{"compound": "surface formed by adsorbing HF on bare AlN(10-10) at an areal density of 1.1 nm⁻²", "system": "0.93 nm² supercell", "method": "r2SCAN+rVV10", "E_HOMO of the slab's top half (vs. vacuum level) [eV]": -6.16, "conduction band edge of the slab's upper half on the absolute (vacuum) scale [eV]": -2.80}
{"compound": "initially pristine (10-10) surface of β-Si3N4 in which 3.0 nitrogen atoms per nm² have each been exchanged for 3 F", "system": "1.32 nm² supercell", "method": "r2SCAN+rVV10", "remark": "a rebuilt layer, which a real surface needn't reach", "E_HOMO of the slab's top half (vs. vacuum level) [eV]": -6.97, "conduction band edge of the slab's upper half on the absolute (vacuum) scale [eV]": -2.73}